First-principles data

According to r2SCAN+U+rVV10, Mn2CrI6 (manganese chromium iodide) (space group Pnnm, #58) has a maximum local moment m_max of 4.58 μB, a volume magnetization μ0M of 0.00 T and an energy gain of the FM state over the most stable alternative spin configuration of -12.6 meV per magnetic atom.
According to r2SCAN+rVV10, SrHf2O4F2 (space group C2/c, #15) has a V/N of 12.6 Å³/atom.
According to DFT-r2SCAN, TiKrCl3 (space group P63/mmc, #194) has a maximum local moment m_max of 0.57 μB, a volume magnetization μ0M of 0.00 T and an energy gain of the FM state over the most stable alternative spin configuration of -75 meV per magnetic atom.
According to DFT-r2SCAN, RuOF3 (space group P42/mnm, #136) has a calculated minimum direct energy gap of 1.16 eV.
At the DFT-r2SCAN level, cubic antiperovskite Rb3OBr shows an electronic contribution to the dielectric constant from r2SCAN of 2.81.
At the DFT-r2SCAN level, HfMnPt2 intermetallic (space group Fm-3m, #225) shows a heat of formation of -0.92 eV per atom.
At the r2SCANh level, Cs2TeO3 (space group P3m1) shows a magnetization M of 0.00 μB/atom.
At the DFT-r2SCAN level, Li2CoF4 (space group P-1) shows a heat of formation of -2.74 eV per atom.
At the DFT-PBE level, Ca2NiZn6 intermetallic (space group R-3m, #166) shows a ρ_calc of 5.47 g/cc, an energy above the convex hull of competing phases of 31 meV/atom, a cohesive energy per atom of 1.94 eV per atom and a DOS at EF of 0.57 per eV per atom.
At the r2SCAN+U level, MnCrO3(OH) (space group P21, #4) shows a ρ_calc of 4.86 g/cc and an energy above the convex hull of competing phases of 30 meV/atom.
According to DFT-HSE06, cubic K2TeCl6 (space group Fm-3m) has a calculated minimum direct energy gap of 3.47 eV.
At the r2SCAN with spin-orbit coupling level, half-Heusler ScNiSb shows an energy separation between the valence-band maximum and the split-off band in r2SCAN of 0.104 eV, a r2SCAN spin splitting at the valence band maximum of 0.000 meV, a CBM spin splitting (r2SCAN) of 3 meV, a Rashba parameter at the conduction band minimum (r2SCAN) of 0.14 eV Å and a fraction of the CBM spin texture along a single axis (r2SCAN) of 50 %.
According to DFT-HSE06, antiperovskite Sr3SnO (space group Pm-3m, #221) has a calculated minimum direct energy gap of 0.18 eV, a ρ_calc of 4.84 g/cc and an energy above the convex hull of competing phases of -49 meV/atom. Measurements on Sr3SnO (Pm-3m) find a density of 4.78 g/cm³ (perovskite type).
At the r2SCAN+rVV10 level, MnCr2Se4 (space group C2/m) shows a magnetization M of 0.00 μB/atom.
At the DD-r2SCANH with spin-orbit coupling level, KGe2N3 (space group Pbcn, #60) shows a minimum direct energy gap less the fundamental gap with the dielectric-dependent hybrid DD-r²SCANH of 0.08 eV.
At the DFT-r2SCAN level, Nb3Co4B7 (niobium cobalt boride) (space group Cmcm, #63) shows a ρ_calc of 7.62 g/cc, a cohesive energy per atom of 6.39 eV per atom and a DOS at EF of 0.37 per eV per atom.